Computed values

We ran DFT (LDA) on a bilayer of MoSSe (S-Mo-Se from the bottom) on MoSSe (Se-Mo-S from the bottom) sliding from AbA BcB to AbA CaC stacking (at +4% biaxial strain, sites lettered from the bottom, anions in capitals) (remark: the same calculation in r2SCAN+rVV10 missed its lab check; rough, as the gap is nearly or fully closed) and found that its domain wall width w_shear (FK model) is 2.97 nm.

We ran PW6B95-D3(BJ)//ωB97X-D3(BJ) on the gas-phase proton-transfer reaction Ta(CH3O)3F2 + CH3OH → Ta(CH3O)4F + HF (remark: the same calculation in ωB97M-V missed its lab check on activation energies; the saddle lies below the separated products; a lower saddle may exist) and found that its ΔH‡(298 K) relative to separated reactants on the singlet surface is 7.9 kJ mol⁻¹.

We ran HSE06 (relaxed in HSE06) on a substitutional chlorine impurity (Cl_O) in amorphous InGaZnO4 (oxygen site, original nearest neighbors: Ga 1.86 Å, Zn 1.97 Å, In 2.21 Å) (remark: a learned potential made the glass; not checked against measurements; one site in one model; includes a lasting rearrangement of the glass) and found that its Fermi level, counted upwards from the conduction band minimum, at which the ion takes two electrons and parts into a neutral O vacancy and a distant ion (charge +1) is 0.40 eV.

We ran r²SCAN on r²SCAN+rVV10 geometries on an m-ZrO2 (-111) slab in vacuum (P21/c, 6 cation layers) (bare surfaces, 1 Al-for-Zr and 1 F-for-O substitutions per 44 Å² cell, dopants in the second cation layer) (remark: the same calculation in r2SCAN+rVV10 missed its lab check) and found that its segregation energy relative to the film center (negative = favorable) is -0.245 eV per Al.

We ran G0W0@ωB97X-D3(BJ)//ωB97X-D3(BJ) on gaseous NCl2Br (name: bromodichloroamine) and found that its electron binding energy of occupied level 1, numbered downward from the highest with degenerate levels taken together is 10.3 eV, its electron binding energy of occupied level 2, numbered downward from the highest with degenerate levels taken together is 11.2 eV, its electron binding energy of occupied level 3, numbered downward from the highest with degenerate levels taken together is 11.5 eV, its electron binding energy of occupied level 4, numbered downward from the highest with degenerate levels taken together is 12.1 eV, its electron binding energy of occupied level 5, numbered downward from the highest with degenerate levels taken together is 12.9 eV and its electron binding energy of occupied level 6, numbered downward from the highest with degenerate levels taken together is 15.4 eV.

We ran DFT (r2SCAN) on a Ca substitutional on Ga adjacent to a Zr substitutional on Ga in β-gallia (charge 0, on the Ga site with 6 O at 1.94 to 2.07 Å, atom: O with 2 Ga at 1.85 to 2.01 Å, 1 Zr at 2.11 Å and 1 Ca at 2.35 Å, 2.1 Å from the defect) and found that its ground-state q_Bader(O) is -1.34 e and its change in O Bader charge relative to the perfect crystal is -0.03 e.

When N on Si's site near the interface of pseudomorphic Si0.75Ge0.25 on Si(001) (7.2 Å into the Si from interface 1, Si coordination 4) is calculated with hybrid DFT (HSE06) (remark: one site in one model), the total spin magnetization in charge state +1 is 0.00 μ_B, the shortest interatomic distance from the N atom to a bonded neighbour, Si, charge state +1 is 2.010 Å and the IAO-based partial atomic charge on N at total charge +1 is -0.79 e.

When the etch step (*Si)SiBr3 + Br(g) → *Si• + SiBr4(g) (Br• breaking the last Si-Si back bond; once the site has reacted with 2 HBr) on Si(111) terminated with one H per outermost Si atom (simulation cell with a 1.15 nm² cross-section parallel to the surface) is calculated with transition-state theory on HSE06-D3(BJ)//r²SCAN+rVV10 (remark: this method missed its lab check on barriers; its electronic state is in doubt; semilocal DFT tends to lower or remove radicals' barriers; the path was followed in a higher electronic state), the log10 k_ads→TS (s⁻¹) at 25 °C, adsorbed state as reactant is -1.4, the log10 k_ads→TS (s⁻¹) at 250 °C, adsorbed state as reactant is 4.6 and the log10 k_ads→TS (s⁻¹) at 600 °C, adsorbed state as reactant is 7.8.

We ran r²SCAN + one-dimensional multiphonon theory with HSE06 coupling on a Mg substitutional on Si adjacent to Si on the N site in β-trisilicon tetranitride in P63/m, no. 176 (N sublattice position coordinated by 3 Si atoms, mean separation 1.74 Å, total spin magnetization 0 μB (charge state -1), 1 μB (charge state -2), metastable state of the -1 defect) (remark: other routes probably dominate; such values missed their lab check badly, and real capture can be far faster) and found that its hole capture cross-section σ_p at 300 K via direct multiphonon emission, defect charge q = -2 before capture is 6e-24 cm².

When an ordered monolayer of the carboxylic acid C12H24O3 (R-COOH → RCOO* + H*, R = 11-hydroxyundecyl, H* on a surface anion) on clean rutile TiO2(110) slab (grafting density 5.23 molecules/nm², 2 per simulation cell) is calculated with rev-vdW-DF2 (remark: this kind of calculation missed its lab check; sensitive to the slab's thickness; such changes were mostly too negative; not every molecule is bonded to the surface; protons moved, so the layer isn't quite the equation's product), the work function shift relative to the uncoated surface, from the vacuum potential step in the absence of band bending is -2.52 eV.

When the ligand transfer O* + SOCl2 → O-SOCl* + Cl*, which hands Cl to a top Ni atom (originally bonded to 5 O) on bare NiO(100) surface (simulation cell with a 1.38 nm² cross-section parallel to the surface) is calculated with r²SCAN+rVV10 (remark: not checked against measurements; a higher saddle may lie on the way; the saddle covers only a later part of the step; the saddle may be that of another motion), the transition state energy with respect to the separated reactants is -1.33 eV.

We ran hybrid DFT (HSE06) on As migration by the interstitial mechanism in Si2N2O in Cmc21 (path: the lowest for long-range travel along one line, charge +1) (remark: a change of spin could lower the barrier; a rival form or path lies close; not checked against measurements) and found that its lowest principal value of the migration dipole tensor, P_saddle − ⟨P_ground⟩ with the ground state averaged over its orientations (positive when it dilates the lattice) is -4.0 eV, its intermediate principal value of the saddle-point elastic dipole tensor relative to the orientation-averaged ground state (positive = expansive) is 0.4 eV and its highest principal value of the activation elastic dipole tensor (saddle point minus orientation-averaged ground state, positive for expansion) is 3.9 eV.

When fluorine substituting for oxygen in amorphous indium zinc oxide with In:Zn = 2:1 (site: O, original bonds: O–In 2.04 Å, O–In 2.05 Å, O–In 2.11 Å) is calculated with hybrid DFT (HSE06) (remark: a learned potential made the glass; not checked against measurements; one site in one model), the Fermi level, counted upwards from the conduction band minimum, at which the ion takes two electrons and parts into a neutral O vacancy and a distant ion (charge +1) is 0.43 eV.

We ran HSE06 on r²SCAN geometries on a Zn atom (neighbours O at 1.90, 1.95 and 2.09 Å; H at 1.64 Å; nearest metal Zn at 2.92 Å; 1.64 Å from the defect) at an O vacancy holding one H (charge +1; as H on metal; the missing O was bonded to 5 Zn; nearest metals Zn at 1.9 Å, Zn at 2.3 Å, Zn at 2.3 Å, Zn at 2.4 Å and Zn at 2.7 Å) in a-GaZnO (Ga:Zn = 1:5) (remark: such values missed their lab check; a learned potential made the glass) and found that its ⁶⁷Zn quadrupole coupling C_Q (eQV_zz/h) is 26.8 MHz and its quadrupolar asymmetry is 0.33.

We ran rev-vdW-DF2//r²SCAN+rVV10 on ZrCl4 adsorbed on H-terminated 4H-SiC(000-1), with one H on each top C atom (intact molecule, surface coverage 1.02 nm^-2) (remark: not checked against measurements) and found that its binding energy to the surface (negative if bound) is -0.37 eV.

We ran optB88-vdW//rev-vdW-DF2 on SiCHCH2* → CH2CH* + Si* on η2-CuAl(001) (Al/Cu-terminated, axis convention b < c < a) (remark: the same calculation in rev-vdW-DF2 missed its lab check) and found that its intrinsic activation energy of the surface step, from the adsorbed reactant is 0.51 eV.